Simulation summary

Compound  Symmetry  Method  Result
Ca3Ga2Si3O12  No. 230  r²SCAN  shortest Si–O distance 1.65 angstrom; shortest Ga–O distance 1.99 angstrom; shortest Ca–O distance 2.34 angstrom
Ni5B2P  No. 140  r²SCAN  closest B–B contact distance 1.82 angstrom; shortest Ni–B distance 2.13 angstrom; shortest Ni–P distance 2.28 angstrom
Na4Co7O14  No. 174  r2SCAN+U  shortest Co–O distance 1.85 angstrom; shortest Na–O distance 2.27 angstrom
MnTi4Se8  C2/m  r²SCAN  shortest Ti–Se distance 2.53 angstrom; shortest Mn–Se distance 2.64 angstrom
Cs3Na2NpS6  C2/m  r2SCAN+rVV10  shortest Np–S distance 2.50 angstrom; shortest Na–S distance 2.89 angstrom; shortest Cs–S distance 3.37 angstrom
hexagonal tripotassium bismuthide  No. 185  r2SCAN+rVV10  shortest K–Bi distance 3.55 angstrom
TiV6Al  No. 38  r²SCAN  closest V–V contact distance 2.57 angstrom; shortest V–Al distance 2.66 angstrom; shortest Ti–V distance 2.67 angstrom
KRuH2Br8  No. 12  r2SCAN+rVV10  shortest H–Br distance 1.46 angstrom; shortest Ru–Br distance 2.46 angstrom; shortest K–Br distance 3.27 angstrom
Sr2YAgCu2O7  Ima2  r2SCAN+U  shortest Cu–O distance 1.91 angstrom; shortest Ag–O distance 2.02 angstrom; shortest Y–O distance 2.37 angstrom; shortest Sr–O distance 2.43 angstrom
YIrSb  No. 62  r²SCAN  shortest Ir–Sb distance 2.65 angstrom; shortest Y–Ir distance 3.01 angstrom
Sc4MgC2Te  No. 187  r²SCAN  shortest Sc–C distance 2.31 angstrom; shortest Sc–Te distance 2.96 angstrom; shortest Sc–Mg distance 3.44 angstrom
MnInSnCl5  No. 15  r2SCAN+U+rVV10  shortest Mn–Cl distance 2.37 angstrom; shortest Sn–Cl distance 2.74 angstrom; shortest In–Cl distance 2.93 angstrom
V3CrB4  No. 25  r²SCAN  closest B–B contact distance 1.78 angstrom; shortest Cr–B distance 2.20 angstrom; shortest V–B distance 2.21 angstrom
HfRhZnAl  No. 216  r²SCAN  shortest Hf–Rh distance 2.72 angstrom; shortest Hf–Zn distance 2.72 angstrom; shortest Rh–Al distance 2.72 angstrom
Zr2Mn3Ge  C2/m  r²SCAN  closest Mn–Mn contact distance 2.55 angstrom; shortest Mn–Ge distance 2.61 angstrom; shortest Zr–Mn distance 3.01 angstrom
TiAuIn  No. 194  r²SCAN  shortest Ti–Au distance 2.67 angstrom; closest In–In contact distance 2.99 angstrom
Mg5Ag2In4  Pbam  r²SCAN  shortest Mg–Ag distance 2.81 angstrom; shortest Ag–In distance 2.89 angstrom; shortest Mg–In distance 3.08 angstrom
CdSeO3  P21/c  r²SCAN  shortest Se–O distance 1.69 angstrom; shortest Cd–O distance 2.27 angstrom
Cs2AgCu2F7  I4/mmm  r²SCAN  shortest Cu–F distance 1.87 angstrom; shortest Ag–F distance 2.76 angstrom; shortest Cs–F distance 2.97 angstrom
La2CoRu3Ga4  No. 115  r²SCAN  shortest Co–Ga distance 2.44 angstrom; shortest Ru–Ga distance 2.44 angstrom; shortest La–Ru distance 3.20 angstrom
RbCuCrF6  No. 5  r2SCAN+U  shortest Cu–F distance 1.87 angstrom; shortest Cr–F distance 1.90 angstrom; shortest Rb–F distance 2.87 angstrom
Mn4As6S3  No. 160  r²SCAN  shortest Mn–S distance 2.30 angstrom; closest As–As contact distance 2.40 angstrom; shortest Mn–As distance 2.45 angstrom
RbNaCeCl6  P-31c  r2SCAN+rVV10  shortest Ce–Cl distance 2.63 angstrom; shortest Na–Cl distance 2.77 angstrom; shortest Rb–Cl distance 3.23 angstrom
TlCeAlSe4  No. 11  r2SCAN+rVV10  shortest Al–Se distance 2.34 angstrom; shortest Ce–Se distance 2.87 angstrom; shortest Tl–Se distance 3.17 angstrom
CsScThSe5  No. 63  r2SCAN+rVV10  closest Se–Se contact distance 2.39 angstrom; shortest Sc–Se distance 2.70 angstrom; shortest Th–Se distance 2.96 angstrom; shortest Cs–Se distance 3.59 angstrom
Ca5ScZn6  No. 65  r²SCAN  shortest Sc–Zn distance 2.91 angstrom; shortest Ca–Zn distance 3.02 angstrom
Ti4WC4N  No. 166  r²SCAN  shortest Ti–C distance 2.14 angstrom; shortest Ti–N distance 2.16 angstrom; shortest W–C distance 2.16 angstrom
RbAuPuTe3  No. 63  r2SCAN+rVV10  shortest Au–Te distance 2.73 angstrom; shortest Pu–Te distance 3.04 angstrom; shortest Rb–Te distance 3.65 angstrom
RbLiCo2Br8  No. 2  r2SCAN+U+rVV10  shortest Co–Br distance 2.32 angstrom; shortest Li–Br distance 2.71 angstrom; shortest Rb–Br distance 3.67 angstrom
Li2MnRuO6  No. 5  r2SCAN+U  shortest Mn–O distance 1.87 angstrom; shortest Ru–O distance 1.88 angstrom; shortest Li–O distance 2.02 angstrom
Cs2RbRhO2  Pnnm  r2SCAN+rVV10  shortest Rh–O distance 1.89 angstrom; shortest Cs–O distance 2.90 angstrom; shortest Rb–O distance 3.00 angstrom
YScPd2  P4/mmm  r²SCAN  shortest Sc–Pd distance 2.95 angstrom; shortest Y–Pd distance 2.95 angstrom